DFT results

Au8Li in I4/mmm by LDA → energy of formation -0.17 eV/atom
RhPdNi$_2$Ga$_2$ in P4mm by r2SCAN → energy of formation -0.39 eV/atom
CaCu$_2$Ga in R-3m by HSE06 → energy of formation -0.28 eV/atom
TiCrP in P-62m by r2SCAN → energy of formation -0.94 eV/atom
K2NiBr4 in I4/mmm by r2SCAN → energy of formation -1.48 eV/atom
LaTiAgN in Cmcm by r2SCAN → energy of formation -1.02 eV/atom
Pt$_3$Ti$_2$CuAl$_6$ in Cmmm by AM05 (remark: doubtful: it includes the strain energy of another functional's geometry) → energy of formation -0.68 eV/atom
Pb4Sn4S2Te5Se in P2/m by PET-OMat-S (machine-learned potential) → energy of formation -0.39 eV/atom